Relaxed structures from a DFT study of these cases:
- an O vacancy with added 2 H near the interface of amorphous HfO2 on amorphous SiO2
- an O vacancy near the interface of amorphous HfO2 on amorphous SiO2

They can include metastable forms and reference structures, such as a clean host or a free molecule. Learned potentials proposed many of the starting structures, and made any amorphous part.

A periodic cell (H2Hf40O149Si35, charge +2), relaxed in HSE06:
226
Lattice="11 0 0 0 11 0 0 0 24.3671" pbc="T T T"
O 7.024 3.678 0.1
Hf 8.025 7.37 0.115
Si 8.002 2.38 0.195
Hf 3.279 10.747 0.252
O 0.792 8.674 0.496
O 1.18 3.293 0.569
Hf 4.333 7.591 0.898
O 7.051 1.252 0.952
O 9.306 2.825 1.097
Hf 10.603 4.65 1.138
O 6.24 8.039 1.229
O 1.574 0.251 1.323
Hf 10.793 10.285 1.257
O 9.034 8.718 1.394
O 8.716 5.837 1.471
Hf 7.274 10.086 1.478
O 3.968 0.873 1.887
O 3.405 9.261 1.902
O 9.079 0.145 1.991
Hf 2.225 2.118 2.057
O 0.635 5.906 2.316
O 4.205 3.363 2.49
O 3.441 6.691 2.483
Hf 5.67 1.941 2.662
O 5.84 10.784 2.923
O 0.218 1.618 3.003
O 7.389 3.001 2.988
O 0.207 9.092 2.96
Hf 9.255 1.894 3.093
Hf 7.894 4.965 3.148
O 9.819 4.151 3.243
Hf 1.659 7.638 3.228
O 7.567 9.153 3.309
O 1.673 3.583 3.412
Hf 9.348 8.28 3.413
Hf 3.716 10.468 3.504
Hf 3.962 5.037 3.64
O 5.961 5.472 3.618
O 2.567 1.042 3.944
Hf 0.384 5.018 4.328
O 8.329 6.649 4.296
O 8.191 0.602 4.382
O 10.919 7.112 4.449
O 2.73 8.782 4.514
O 5.368 1.668 4.61
O 2.193 6.006 4.628
Hf 6.688 10.114 4.834
Hf 1.111 2.031 4.944
O 9.947 2.35 5.227
O 4.694 10.166 5.214
O 3.896 3.885 5.342
O 9.287 9.075 5.331
O 7.606 4.41 5.457
O 6.164 8.192 5.462
O 0.253 0.211 5.58
Hf 6.543 6.226 5.607
O 4.481 6.304 5.568
O 1.262 3.889 5.83
Hf 9.194 0.398 6.102
O 10.16 5.286 6.057
Hf 4.152 8.362 6.13
Hf 9.837 7.306 6.228
Hf 4.437 2.16 6.279
O 2.419 1.606 6.604
Hf 9.032 3.637 6.565
Hf 2.766 5.158 6.565
O 7.314 10.675 6.711
O 8.041 6.774 7.034
O 0.468 8.1 7.143
Hf 0.909 10.125 7.052
O 8.408 1.835 7.294
O 2.807 9.631 7.33
O 4.872 0.537 7.534
O 5.903 2.852 7.556
O 3.245 6.963 7.55
O 9.925 10.369 7.76
O 3.41 3.675 7.945
O 5.088 8.74 7.935
O 1.253 5.544 8.012
O 0.053 3.007 8.084
O 5.83 5.721 8.075
Hf 6.728 0.951 8.218
Hf 1.87 2.215 8.49
O 8.794 4.232 8.543
O 1.084 0.334 8.643
Hf 1.656 7.438 8.749
Hf 7.804 6.066 8.91
Hf 4.017 10.296 8.936
Hf 5.133 3.995 9.143
Hf 10.863 4.626 9.22
O 9.813 6.501 9.239
Hf 4.862 7.3 9.313
O 3.407 1.322 9.519
O 6.084 10.467 9.622
O 3.172 8.436 9.685
O 0.457 8.915 9.708
Hf 10.327 10.634 9.711
O 8.367 1.068 9.807
O 6.917 7.615 9.754
O 3.887 5.611 10.026
O 5.96 2.3 10.077
O 6.847 4.713 10.211
O 1.464 3.576 10.305
O 1.099 6.276 10.496
Hf 7.994 3.107 10.563
O 9.065 9.233 10.634
H 8.018 0.657 10.658
O 9.886 3.753 10.904
Hf 10.389 7.617 10.94
O 10.91 0.978 10.979
H 3.975 3.578 11.009
Hf 7.037 9.276 10.998
O 3.874 10.563 11.248
O 5.111 8.292 11.252
Hf 4.217 1.607 11.383
Hf 2.513 5.11 11.475
Hf 0.308 2.631 11.886
O 8.953 6.601 11.92
O 7.454 10.979 11.985
Si 4.186 9.271 12.18
O 2.448 1.973 12.338
O 7.879 2.488 12.386
O 0.38 7.843 12.588
O 5.492 1.543 12.847
Si 7.066 1.206 12.981
O 1.013 4.38 12.977
O 3.493 5.861 12.998
O 7.291 8.213 12.966
O 2.969 8.662 13.032
O 5.294 9.744 13.303
Si 8.407 7.045 13.353
O 0.363 1.869 13.721
Si 1.902 1.443 13.828
O 2.076 10.87 13.892
Si 6.177 8.666 14.13
O 7.705 5.877 14.196
Si 0.081 7.63 14.151
O 9.653 4.199 14.263
O 9.474 7.809 14.302
Si 4.334 6.033 14.369
O 5.349 7.321 14.351
Si 2.342 9.374 14.37
O 7.507 0.855 14.482
Si 0.242 4.604 14.451
O 5.087 4.614 14.596
O 0.46 6.177 14.699
O 2.81 2.172 14.908
O 0.981 8.719 14.916
Si 8.405 4.765 15.163
O 7.056 9.374 15.274
O 3.419 9.349 15.563
O 7.228 3.795 15.733
O 3.494 6.305 15.736
Si 7.676 10.846 15.717
O 0.71 3.876 15.801
Si 5.614 3.915 15.972
O 9.206 10.918 16.25
O 4.944 2.47 16.281
Si 3.398 2.018 16.409
O 9.129 5.451 16.42
O 0.298 1.454 16.842
O 3.093 0.532 16.924
O 6.792 0.292 16.977
Si 0.889 2.96 17.122
Si 3.365 9.963 17.064
O 5.091 4.843 17.206
Si 4.228 6.226 17.194
O 2.49 2.945 17.374
O 5.343 7.374 17.416
Si 10.008 0.67 17.454
O 4.764 9.854 17.775
Si 8.932 5.726 17.993
O 2.363 9.088 17.971
O 9.15 1.815 18.245
O 7.626 6.574 18.224
Si 6.186 10.407 18.169
O 3.124 6.507 18.337
O 0.149 3.487 18.464
O 10.202 6.553 18.512
O 7.046 9.076 18.504
Si 6.458 7.567 18.575
O 10.382 10.582 18.59
O 8.704 4.343 18.78
Si 2.601 7.887 19.045
Si 9.685 3.111 19.072
O 6.038 0.323 19.462
O 1.22 7.581 19.745
Si 10.678 7.23 19.885
O 5.907 7.186 20.05
Si 9.914 10.207 20.097
O 3.626 8.382 20.212
O 9.888 8.603 20.231
O 8.453 10.783 20.453
Si 7.044 0.523 20.685
O 9.678 2.879 20.688
O 7.213 2.106 20.844
O 10.46 6.168 21.097
Si 4.722 7.564 21.082
O 10.96 10.894 21.134
Si 8.373 2.867 21.653
O 3.966 6.266 21.687
O 7.825 4.331 22.045
O 6.325 10.948 22.001
O 5.393 8.481 22.264
Si 0.452 0.333 22.593
O 1.009 1.869 22.597
Si 10.664 6.593 22.643
O 1.04 7.511 22.569
O 5.204 4.21 22.682
O 2.604 4.109 22.789
Si 3.887 5.141 22.862
Si 6.107 9.735 23.002
O 1.75 10.287 22.954
O 8.566 2.063 23.069
O 9.427 7.462 23.147
Si 6.684 4.617 23.165
Si 1.959 2.817 23.521
Si 1.609 8.667 23.496
O 6.762 6.146 23.595
O 10.79 5.368 23.706
O 10.446 0.007 23.786
O 7.477 9.353 23.795
O 3.187 8.614 23.864
O 3.048 1.809 24.188
O 3.931 5.927 24.27
O 5.23 10.287 24.269

A periodic cell (H2Hf40O149Si35, charge +1, net moment 1 μB), relaxed in HSE06:
226
Lattice="11 0 0 0 11 0 0 0 24.3671" pbc="T T T"
O 7.006 3.642 0.091
Hf 7.977 7.366 0.066
Si 7.981 2.337 0.167
Hf 3.203 10.745 0.298
O 0.726 8.626 0.445
O 1.095 3.279 0.543
O 7.046 1.203 0.938
Hf 4.275 7.587 0.915
O 9.292 2.791 1.045
Hf 10.558 4.687 1.09
O 6.192 8.05 1.199
Hf 10.75 10.227 1.196
O 1.466 0.272 1.335
O 8.664 5.789 1.335
O 8.986 8.691 1.383
Hf 7.269 10.072 1.496
O 3.905 0.849 1.907
O 3.337 9.266 1.927
O 9.123 0.155 2.006
Hf 2.221 2.186 2.067
O 0.52 5.993 2.274
O 4.258 3.295 2.392
O 3.372 6.707 2.485
Hf 5.668 1.887 2.661
O 7.392 2.946 2.948
O 0.178 9.108 2.947
O 5.781 10.745 2.908
Hf 7.808 4.939 3.018
O 0.288 1.862 3.08
Hf 9.26 1.918 3.088
O 1.924 3.904 3.159
O 9.779 4.171 3.172
Hf 1.639 7.677 3.272
O 7.557 9.185 3.315
Hf 9.33 8.287 3.441
Hf 3.798 4.933 3.527
O 5.886 5.447 3.474
Hf 3.655 10.479 3.552
O 2.538 1.104 3.966
O 8.236 6.636 4.118
Hf 0.355 5.046 4.249
O 8.171 0.598 4.354
O 10.869 7.127 4.472
O 2.715 8.809 4.543
O 5.362 1.632 4.614
O 2.144 6.058 4.64
Hf 6.634 10.154 4.831
Hf 1.044 1.943 5.053
O 9.903 2.326 5.197
O 3.91 3.888 5.292
O 7.524 4.415 5.32
O 4.636 10.201 5.267
Hf 6.509 6.255 5.406
O 6.12 8.236 5.426
O 9.202 9.009 5.366
O 1.273 3.853 5.646
O 4.471 6.34 5.571
O 0.21 0.176 5.692
O 10.108 5.273 5.947
Hf 9.131 0.396 6.113
Hf 4.166 8.372 6.199
Hf 4.417 2.158 6.292
Hf 9.804 7.281 6.299
Hf 8.94 3.673 6.464
Hf 2.781 5.188 6.508
O 2.41 1.571 6.651
O 7.256 10.691 6.694
O 7.927 6.686 6.951
O 0.412 8.207 7.08
O 8.326 1.882 7.185
Hf 0.794 10.221 7.302
O 2.682 9.563 7.52
O 4.836 0.551 7.587
O 5.87 2.855 7.567
O 3.301 6.917 7.6
O 1.168 5.665 7.761
O 9.794 10.424 7.826
O 0.105 3.083 7.923
O 3.399 3.716 7.903
O 5.044 8.717 8.004
Hf 6.741 0.984 8.241
O 5.715 5.741 8.255
O 8.846 4.326 8.397
Hf 1.896 2.293 8.536
Hf 1.668 7.561 8.595
O 0.859 0.551 8.802
Hf 7.714 6.042 8.897
Hf 10.858 4.691 9.029
O 9.755 6.67 9.019
Hf 4.066 10.294 9.02
Hf 5.117 3.953 9.194
Hf 4.8 7.247 9.452
O 3.322 1.257 9.561
O 0.412 9.027 9.604
O 6.148 10.454 9.57
O 8.436 1.147 9.659
O 6.868 7.586 9.809
O 3.128 8.405 9.79
Hf 10.108 10.888 9.819
O 5.959 2.222 10.093
O 1.423 3.602 10.173
O 6.916 4.573 10.155
O 0.991 6.341 10.175
O 3.827 5.619 10.355
Hf 8.045 2.929 10.582
Hf 10.389 7.647 10.725
O 9.092 9.282 10.674
O 9.899 3.796 10.798
Hf 7.067 9.335 10.953
O 10.769 1.031 11.284
O 5.114 8.379 11.337
O 4.076 10.676 11.275
Hf 4.242 1.733 11.396
O 8.892 6.569 11.596
Hf 0.39 2.796 11.739
Hf 2.243 5.785 11.761
H 4.413 3.905 11.988
O 7.338 10.839 12.181
Si 4.252 9.405 12.262
O 2.419 1.935 12.387
O 7.886 2.414 12.42
O 0.716 7.216 12.4
H 4.543 3.678 12.714
O 5.481 1.548 12.916
O 1.102 4.501 12.863
O 7.279 8.131 12.903
O 2.834 9.028 12.918
Si 7.044 1.165 13.045
Si 8.403 6.934 13.071
O 3.45 6.259 13.248
O 5.258 9.691 13.52
Si 1.839 1.55 13.887
O 0.487 2.475 13.888
O 7.762 5.752 13.938
O 9.626 7.638 13.859
Si 0.201 7.28 13.974
O 1.455 10.997 13.961
Si 6.319 8.662 14.164
Si 2.082 9.545 14.27
O 9.651 4.081 14.385
Si 0.292 4.259 14.48
O 7.523 0.93 14.57
Si 4.366 6.202 14.569
O 5.534 7.342 14.624
O 4.994 4.698 14.686
O 0.458 5.91 14.726
O 0.918 8.528 14.672
O 2.896 1.95 15
Si 8.4 4.814 15.109
O 7.335 9.374 15.192
O 3.131 9.616 15.468
O 7.216 3.887 15.727
Si 7.896 10.845 15.684
O 0.737 3.857 15.998
Si 5.617 3.942 16
O 3.548 6.436 15.95
O 9.467 10.96 16.089
O 5.047 2.45 16.259
O 8.945 5.736 16.317
Si 3.527 1.961 16.497
O 0.527 1.374 16.93
Si 3.505 9.967 16.987
O 7.18 0.168 17.084
O 3.331 0.546 17.216
O 5.069 9.738 17.175
Si 1.04 2.904 17.254
O 5.076 4.771 17.294
Si 10.161 0.624 17.407
O 2.65 2.957 17.416
Si 4.246 6.166 17.392
O 5.385 7.248 17.715
Si 8.996 5.763 17.927
O 2.669 9.043 17.994
Si 6.291 10.264 18.055
O 9.293 1.77 18.173
O 10.296 6.575 18.415
O 8.909 4.281 18.523
O 3.121 6.417 18.524
O 7.723 6.468 18.547
O 10.398 10.489 18.535
O 0.333 3.337 18.646
O 7.057 8.964 18.631
Si 6.53 7.452 18.82
Si 9.779 3.052 19.041
Si 2.677 7.877 19.118
O 5.921 0.172 19.331
O 1.213 7.746 19.703
Si 10.697 7.26 19.818
Si 9.865 10.18 20.038
O 9.824 8.576 20.189
O 5.977 7.119 20.299
O 3.684 8.353 20.305
O 8.393 10.775 20.323
Si 6.936 0.426 20.56
O 9.554 2.851 20.64
O 7.09 2.011 20.759
O 10.484 6.176 21.013
O 10.886 10.881 21.091
Si 4.717 7.508 21.226
Si 8.237 2.788 21.584
O 3.896 6.222 21.753
O 6.247 10.811 21.872
O 7.687 4.251 21.976
O 5.332 8.405 22.439
O 1.002 7.522 22.507
Si 0.388 0.304 22.556
O 0.952 1.839 22.569
Si 10.631 6.593 22.576
O 5.127 4.157 22.741
O 2.532 4.081 22.799
Si 3.817 5.093 22.923
O 1.692 10.271 22.926
O 8.457 2.004 23.009
Si 6.046 9.738 23.025
O 9.367 7.438 23.072
Si 6.625 4.57 23.163
Si 1.877 2.787 23.522
Si 1.567 8.655 23.464
O 10.772 5.371 23.634
O 6.727 6.105 23.564
O 10.369 10.97 23.731
O 7.434 9.392 23.803
O 3.128 8.607 23.884
O 2.976 1.8 24.203
O 5.149 10.363 24.229
O 3.874 5.891 24.323

A periodic cell (H2Hf40O149Si35, charge +1, net moment 1 μB), relaxed in HSE06:
226
Lattice="11 0 0 0 11 0 0 0 24.3671" pbc="T T T"
O 7.024 3.678 0.091
Hf 8.027 7.367 0.134
Si 8.002 2.38 0.197
Hf 3.285 10.755 0.248
O 0.778 8.693 0.491
O 1.184 3.293 0.562
O 7.046 1.254 0.946
Hf 4.33 7.599 0.904
O 9.309 2.824 1.089
Hf 10.599 4.652 1.149
O 6.24 8.035 1.232
O 1.583 0.26 1.304
Hf 10.798 10.309 1.275
O 9.029 8.722 1.402
O 8.716 5.835 1.477
Hf 7.28 10.09 1.495
O 3.973 0.883 1.877
O 3.414 9.274 1.896
O 9.072 0.153 1.984
Hf 2.226 2.123 2.059
O 0.642 5.91 2.307
O 4.207 3.374 2.493
O 3.446 6.7 2.482
Hf 5.672 1.951 2.659
O 5.839 10.788 2.92
O 0.22 1.592 2.979
O 7.393 3.009 2.981
O 0.214 9.104 2.957
Hf 9.262 1.901 3.103
O 9.828 4.155 3.232
Hf 7.899 4.974 3.184
Hf 1.661 7.645 3.236
O 7.572 9.176 3.326
O 1.653 3.573 3.404
Hf 9.347 8.292 3.425
Hf 3.73 10.476 3.506
O 5.97 5.484 3.631
Hf 3.981 5.051 3.658
O 2.571 1.044 3.932
Hf 0.395 5.023 4.327
O 8.342 6.667 4.298
O 8.207 0.614 4.379
O 10.936 7.125 4.441
O 2.742 8.794 4.507
O 5.377 1.661 4.595
O 2.202 6.008 4.622
Hf 1.114 2.03 4.947
Hf 6.686 10.145 4.866
O 9.969 2.366 5.2
O 4.688 10.192 5.233
O 3.898 3.88 5.336
O 9.302 9.079 5.33
O 7.638 4.433 5.444
O 6.163 8.204 5.464
O 0.255 0.214 5.569
O 4.481 6.311 5.563
Hf 6.546 6.238 5.65
O 1.273 3.893 5.821
O 10.181 5.307 6.041
Hf 9.191 0.397 6.121
Hf 4.157 8.374 6.146
Hf 9.864 7.323 6.234
Hf 4.438 2.135 6.276
O 2.411 1.598 6.596
Hf 9.07 3.647 6.562
Hf 2.777 5.154 6.574
O 7.311 10.738 6.708
O 8.064 6.812 7.031
Hf 0.921 10.14 7.047
O 0.502 8.108 7.132
O 8.484 1.853 7.306
O 2.821 9.647 7.344
O 5.881 2.899 7.501
O 4.883 0.592 7.585
O 3.264 6.966 7.554
O 9.926 10.319 7.742
O 3.403 3.668 7.944
O 5.105 8.743 7.931
O 1.264 5.561 7.998
O 5.86 5.747 8.012
O 0.061 3.037 8.056
Hf 6.774 1.078 8.314
Hf 1.865 2.221 8.492
O 8.835 4.286 8.503
O 1.024 0.366 8.614
Hf 1.669 7.45 8.753
Hf 7.816 6.08 8.898
Hf 4.062 10.322 8.949
Hf 5.165 3.994 9.112
Hf 10.872 4.642 9.217
O 9.825 6.524 9.235
Hf 4.864 7.302 9.309
O 3.331 1.284 9.551
O 6.088 10.467 9.64
O 3.188 8.435 9.688
O 0.467 8.911 9.711
Hf 10.312 10.632 9.705
O 6.912 7.607 9.756
O 8.422 0.924 9.856
O 3.906 5.601 10.012
O 5.809 2.283 10.112
O 6.846 4.716 10.166
O 1.464 3.572 10.297
Hf 7.983 3.076 10.432
O 1.111 6.269 10.485
O 9.076 9.209 10.648
H 8.09 0.572 10.738
O 9.893 3.724 10.847
Hf 10.402 7.615 10.941
O 10.952 0.939 10.991
Hf 7.041 9.273 10.983
H 3.921 3.597 11.093
O 5.115 8.288 11.266
O 3.882 10.562 11.264
Hf 4.188 1.615 11.402
Hf 2.529 5.092 11.467
Hf 0.279 2.62 11.867
O 8.965 6.586 11.92
O 7.441 10.923 12.037
Si 4.188 9.269 12.188
O 7.866 2.438 12.303
O 2.401 1.962 12.356
O 0.391 7.823 12.597
O 5.473 1.52 12.86
Si 7.058 1.206 12.962
O 1.004 4.371 12.969
O 3.49 5.866 13
O 7.285 8.193 12.966
O 2.958 8.672 13.035
Si 8.404 7.03 13.344
O 5.276 9.732 13.334
O 0.315 1.891 13.73
Si 1.847 1.436 13.832
O 1.99 10.858 13.912
Si 6.182 8.66 14.129
O 7.698 5.865 14.192
Si 0.077 7.604 14.153
O 9.641 4.181 14.269
O 9.47 7.789 14.301
Si 0.233 4.579 14.438
Si 4.33 6.035 14.368
O 5.354 7.314 14.373
Si 2.314 9.37 14.369
O 7.501 0.884 14.482
O 5.076 4.612 14.598
O 0.446 6.15 14.706
O 2.774 2.138 14.92
O 0.977 8.681 14.935
Si 8.395 4.755 15.159
O 7.064 9.38 15.266
O 3.395 9.367 15.562
O 7.218 3.789 15.738
O 3.492 6.303 15.741
Si 7.671 10.86 15.699
O 0.699 3.866 15.802
Si 5.603 3.907 15.967
O 9.2 10.92 16.245
O 4.928 2.464 16.272
Si 3.383 2.01 16.41
O 9.111 5.448 16.421
O 0.297 1.446 16.847
O 6.79 0.293 16.971
O 3.095 0.535 16.963
Si 0.883 2.956 17.119
Si 3.359 9.962 17.065
O 5.084 4.83 17.209
Si 4.231 6.219 17.193
Si 10.002 0.665 17.449
O 2.484 2.947 17.377
O 5.356 7.358 17.415
O 4.769 9.834 17.757
Si 8.933 5.719 17.994
O 2.363 9.086 17.979
O 9.146 1.808 18.245
Si 6.185 10.401 18.155
O 3.135 6.508 18.342
O 7.638 6.575 18.252
O 0.145 3.479 18.466
O 10.209 6.536 18.514
O 7.048 9.074 18.498
Si 6.461 7.564 18.578
O 10.379 10.577 18.586
O 8.701 4.335 18.78
Si 2.604 7.885 19.049
Si 9.68 3.103 19.071
O 6.031 0.311 19.454
O 1.224 7.568 19.747
Si 10.68 7.221 19.887
O 5.904 7.191 20.052
Si 9.913 10.203 20.094
O 3.624 8.386 20.217
O 9.894 8.599 20.224
O 8.447 10.772 20.442
Si 7.038 0.512 20.677
O 9.672 2.87 20.687
O 7.21 2.095 20.836
O 10.457 6.168 21.103
Si 4.72 7.566 21.087
O 10.949 10.896 21.136
Si 8.365 2.859 21.65
O 3.962 6.266 21.682
O 7.815 4.325 22.032
O 6.324 10.936 21.993
O 5.393 8.477 22.268
Si 0.448 0.337 22.595
O 1.008 1.874 22.588
O 1.033 7.517 22.572
O 5.202 4.217 22.679
Si 10.659 6.597 22.652
O 2.602 4.115 22.783
Si 3.884 5.145 22.863
O 1.747 10.291 22.942
Si 6.113 9.73 23.007
O 8.558 2.058 23.065
O 9.419 7.465 23.15
Si 6.685 4.619 23.163
Si 1.96 2.819 23.517
Si 1.601 8.677 23.498
O 6.769 6.148 23.588
O 10.786 5.37 23.708
O 10.447 0.018 23.79
O 7.48 9.351 23.799
O 3.179 8.618 23.864
O 3.058 1.811 24.164
O 3.93 5.936 24.265
O 5.23 10.287 24.264

A periodic cell (H2Hf40O149Si35, charge -1, net moment 1 μB), relaxed in HSE06:
226
Lattice="11 0 0 0 11 0 0 0 24.3671" pbc="T T T"
O 7.007 3.643 0.037
Hf 8.009 7.339 0.132
Si 7.996 2.357 0.165
Hf 3.252 10.741 0.272
O 0.739 8.652 0.418
O 1.16 3.287 0.551
O 7.057 1.227 0.922
Hf 4.296 7.59 0.926
O 9.299 2.808 1.04
Hf 10.566 4.663 1.157
O 6.217 8.002 1.187
Hf 10.782 10.245 1.215
O 1.528 0.255 1.276
O 9.036 8.706 1.375
O 8.684 5.837 1.466
Hf 7.311 10.088 1.499
O 3.954 0.86 1.872
O 3.405 9.277 1.895
O 9.115 0.154 1.968
Hf 2.243 2.136 2.068
O 0.637 5.9 2.281
O 4.288 3.348 2.399
O 3.429 6.688 2.494
Hf 5.693 1.916 2.642
O 0.227 9.085 2.917
O 5.839 10.756 2.892
O 0.266 1.781 2.954
O 7.403 2.988 2.963
Hf 9.276 1.928 3.093
O 9.814 4.15 3.191
Hf 7.875 4.971 3.228
Hf 1.662 7.616 3.304
O 7.566 9.124 3.285
O 1.935 3.707 3.362
Hf 9.368 8.272 3.425
Hf 3.704 10.48 3.538
Hf 3.914 4.958 3.612
O 5.94 5.458 3.642
O 2.534 1.041 3.91
O 8.191 0.581 4.316
Hf 0.47 4.946 4.31
O 8.335 6.672 4.299
O 10.917 7.125 4.433
O 2.75 8.812 4.52
O 5.329 1.639 4.56
O 2.231 6.034 4.662
Hf 6.695 10.103 4.826
Hf 1.079 2.103 4.947
O 9.911 2.286 5.186
O 4.703 10.189 5.239
O 4.002 3.929 5.341
O 9.289 9.082 5.3
O 7.662 4.446 5.413
O 6.182 8.204 5.482
O 0.279 0.225 5.615
O 4.49 6.375 5.639
Hf 6.535 6.239 5.684
O 1.421 3.9 5.884
O 10.226 5.292 6.032
Hf 9.204 0.378 6.057
Hf 9.884 7.306 6.228
Hf 4.177 8.402 6.215
Hf 4.448 2.155 6.27
Hf 9.095 3.658 6.544
O 2.45 1.595 6.616
Hf 2.834 5.205 6.593
O 7.314 10.678 6.659
O 8.088 6.795 7.044
O 0.497 8.149 7.114
O 8.417 1.86 7.18
Hf 0.882 10.214 7.168
O 5.963 2.877 7.42
O 2.779 9.645 7.456
O 4.879 0.593 7.585
O 3.316 6.987 7.654
O 9.879 10.347 7.732
O 3.487 3.703 7.921
O 1.283 5.625 7.994
O 5.893 5.776 8.038
O 5.113 8.767 7.974
O 0.088 3.102 8.056
Hf 6.808 0.995 8.212
Hf 1.907 2.299 8.448
O 8.869 4.303 8.465
O 0.913 0.52 8.686
Hf 1.679 7.538 8.751
Hf 7.831 6.082 8.95
Hf 4.085 10.364 9.027
Hf 5.289 3.957 9.063
Hf 10.902 4.706 9.212
O 9.832 6.567 9.24
Hf 4.863 7.324 9.384
O 8.492 1.089 9.615
O 3.301 1.289 9.556
O 6.152 10.474 9.571
O 0.446 8.996 9.668
Hf 10.153 10.815 9.723
O 6.895 7.596 9.828
O 3.199 8.48 9.762
O 6.153 2.254 9.872
O 6.957 4.638 10.154
O 3.992 5.635 10.181
O 1.513 3.604 10.337
H 4.106 3.389 10.399
Hf 8.074 2.913 10.501
O 1.103 6.33 10.455
O 9.085 9.288 10.662
O 9.918 3.774 10.857
Hf 10.435 7.693 10.91
Hf 7.072 9.374 10.961
O 10.757 0.969 11.17
O 5.12 8.421 11.334
O 3.981 10.706 11.276
Hf 3.984 1.845 11.45
Hf 2.563 5.217 11.574
O 8.937 6.669 11.843
Hf 0.312 2.676 11.851
Si 4.19 9.427 12.231
O 7.284 10.891 12.172
H 3.49 3.638 12.25
O 2.203 1.636 12.407
O 7.891 2.434 12.362
O 0.403 7.713 12.616
O 5.426 1.704 12.762
Si 6.965 1.244 12.971
O 0.976 4.407 12.988
O 7.25 8.234 12.965
O 2.851 8.945 12.998
O 3.399 6.117 13.123
Si 8.364 7.055 13.274
O 5.192 9.806 13.478
O 0.231 2.147 13.832
Si 1.617 1.345 13.916
O 7.659 5.846 14.07
Si 6.186 8.734 14.138
O 1.359 10.788 14.105
Si 0.043 7.47 14.158
O 9.443 7.753 14.265
O 9.561 4.133 14.389
Si 4.302 6.168 14.45
Si 2.119 9.409 14.377
O 7.348 0.994 14.534
Si 0.177 4.447 14.459
O 5.378 7.394 14.473
O 4.997 4.708 14.626
O 0.324 6.028 14.765
O 2.712 1.86 14.964
O 0.991 8.456 14.996
Si 8.311 4.825 15.15
O 7.109 9.439 15.258
O 3.235 9.57 15.525
O 7.15 3.846 15.733
Si 7.662 10.928 15.682
O 0.671 3.837 15.877
Si 5.541 3.921 15.938
O 3.531 6.419 15.869
O 4.916 2.443 16.145
O 9.222 10.991 16.151
Si 3.407 1.949 16.415
O 8.874 5.668 16.41
O 0.374 1.381 16.869
O 6.861 0.282 17.037
Si 3.398 9.972 17.067
O 3.275 0.56 17.205
Si 0.929 2.904 17.151
O 4.994 4.726 17.249
O 2.533 2.943 17.344
Si 4.308 6.199 17.279
Si 10.033 0.628 17.404
O 5.589 7.161 17.472
O 4.88 9.644 17.532
Si 8.973 5.727 18.006
O 2.434 9.113 18.029
Si 6.205 10.3 18.114
O 9.193 1.756 18.225
O 0.232 3.371 18.54
O 10.335 6.457 18.457
O 3.271 6.564 18.457
O 7.104 9.017 18.516
O 10.358 10.498 18.517
O 8.788 4.261 18.628
O 7.815 6.558 18.69
Si 6.561 7.505 18.708
Si 9.725 3.045 19.053
Si 2.651 7.923 19.111
O 5.946 0.16 19.44
O 1.253 7.562 19.743
Si 10.713 7.179 19.85
Si 9.9 10.156 20.038
O 5.865 7.221 20.133
O 9.905 8.551 20.164
O 3.611 8.453 20.316
O 8.422 10.711 20.373
Si 7 0.425 20.623
O 7.18 2.013 20.75
O 9.63 2.842 20.663
O 10.454 6.142 21.071
O 10.925 10.881 21.075
Si 4.685 7.58 21.165
Si 8.303 2.798 21.599
O 3.905 6.271 21.706
O 7.735 4.261 21.949
O 6.321 10.881 21.965
O 5.379 8.448 22.353
Si 0.429 0.307 22.55
O 1.014 7.497 22.52
O 0.987 1.847 22.565
Si 10.63 6.585 22.629
O 5.16 4.21 22.66
O 2.567 4.096 22.776
Si 3.842 5.131 22.877
O 1.728 10.263 22.886
O 8.507 2.014 23.015
Si 6.099 9.728 23.039
Si 6.657 4.59 23.122
O 9.383 7.456 23.107
Si 1.589 8.655 23.45
Si 1.924 2.796 23.519
O 6.786 6.116 23.532
O 10.752 5.366 23.685
O 10.413 10.974 23.724
O 7.474 9.362 23.814
O 3.155 8.6 23.858
O 3.035 1.795 24.149
O 5.2 10.32 24.25
O 3.908 5.916 24.277
